We ran HISS on a (100)-oriented surface of Cl2Li (No. 2) (14.0 Å thick film) and found that its electron affinity (EA) is 3.59 eV. We ran PBEsol on a (11-20)-oriented surface of ordered ScTe0.5S0.5 (No. 160) (3.8 Å thick film) and found that its surface energy γ is 0.92 J/m^2. When GaLaPd2 (No. 166) is calculated with TM, the DOS within ~0.2 eV of EF is 0.552 states/eV per atom and the ⟨vF⟩ is 5.146 10⁵ m/s. We ran r2SCAN on a film, in (100) orientation, of CaMgSb2 (~9 Å slab cut parallel to {100} of the tetragonal parent structure, with Cd occupying the outermost Mg sites) and found that its ionization potential is 4.01 eV. When a Pt dopant on a Fe site in FeGa5 (No. 140) (substitution level 1/8) is calculated with PET-OMat-S (machine-learned potential), the energy of substitution is -1.43 eV. We ran AM05 on HLaO (No. 216) and found that its calculated largest gap near EF is 3.498 eV and its calculated occupied-unoccupied gap is 3.498 eV. When In substituting for Sn (site 6 of 6) in Sn6CGe5 (P1) (1 in 12) is calculated with LDA, the DOS within ~0.4 eV of EF is 0.179 states/eV per atom. When a (001)-oriented surface of Ag4SiO4 (silver orthosilicate) (No. 86) (9.3 Å thick film) is calculated with PBEsol, the electron affinity (EA) is 5.79 eV. We ran LDA on an Ag dopant on a Pd site (next to 2 As) in As2CdGaPd10 (No. 47) (10% Ag-doped) (remark: doubtful: the average over energy may be far from the value at the Fermi level itself, and can even change the other way) and found that its DOS within ~0.4 eV of EF is 0.234 states/eV per atom. We ran PBEsol on a (100)-oriented surface of AsAuTe (No. 12) (17.2 Å thick film) and found that its DOS within ~0.2 eV of EF is 0.213 states/eV per atom. When a (010)-oriented surface of AuCa2Ga (No. 38) (4.1 Å thick film) is calculated with r2SCAN, the mean nearest-neighbour distance is 2.754 Å, the slab thickness between the outermost nuclei is 3.083 Å and the minimum interatomic distance is 2.541 Å. We ran HSE06 on a neutral Fe-on-Sn antisite in Y3FeAl3Sn2 (P-62m) (27-atom cell, from the pure elements) (remark: doubtful: it includes the strain energy of another functional's geometry) and found that its defect formation enthalpy ΔHf is -0.08 eV. When a neutral Ti vacancy (site 3 of 3) in ZrTi2N3 (P-3m1) (48-atom cell) is calculated with GAM, the DOS within ~0.4 eV of EF is 0.377 states/eV per atom. We ran PBEsol on K5LiSb2 (R-3m) and found that its c44 is 2.15 GPa and its Poisson's ratio (Voigt–Reuss–Hill average) is 0.326. We ran r2SCAN on a (100)-oriented surface of Ag3Ga2Sc2 (No. 65) (10.3 Å thick film) and found that its DOS within ~0.2 eV of EF is 0.566 states/eV per atom. We ran PBEsol on a (110)-oriented surface of Ba5Ca (No. 123) (10.3 Å thick film) and found that its surface energy γ is 0.38 J/m^2. When Hf3OZn (No. 63) is calculated with vdW-DF-C09 (remark: doubtful: it includes the strain energy of another functional's geometry), the formation energy from the elements is -1.26 eV per atom. We ran PBEsol on CuAg3Ge2S6 (P1) and found that its excess enthalpy over a mechanical mixture of Cc Cu2GeS3 and Cc Ag2GeS3 is 4.477 meV per atom. When a (11-20)-oriented surface of ordered Cd0.25Zn0.75Te (No. 160) (6.5 Å thick film) is calculated with HSE06, the surface energy γ is 0.27 J/m^2. As measured, Co (phase not stated) has a mean surface energy of 2.282 J/m² (high temperature, printed temperature unit doubtful). We ran MACE-MPA-0 (machine-learned potential) on a (10-11)-oriented surface of Co (cobalt) (No. 191) (9.8 Å thick film) (remark: doubtful) and found that its surface energy γ is 2.06 J/m^2. We ran r2SCAN0 on Hg substituting for Cd (next to 3 S and 1 Te) in Cd2Zn4S3Te3 (P3m1) (1 in 8) and found that its calculated largest gap near EF is 1.643 eV and its calculated occupied-unoccupied gap is 1.643 eV. When AgAu2SrZn2 (No. 164) is calculated with SevenNet-l3i5 (machine-learned potential), the Hill-averaged shear modulus GH is 10.45 GPa, the Young's modulus (Voigt–Reuss–Hill average) is 29.57 GPa, the c11 is 94.27 GPa, the c12 is 72.18 GPa, the c13 is 44.64 GPa and the c33 is 55.13 GPa. When ordered Co3Si0.5Ge1.5 (No. 8) is calculated with r2SCAN, the mean bond length at the Si site for 8-fold coordination is 2.329 Å and the mean bond length at the Ge site for 8-fold coordination is 2.373 Å. We ran PBEsol on a (001) film of MgCd4O5 (about 9 Å thick, with Zn for the outermost Cd) and found that its calculated Eg^dir is 0.764 eV.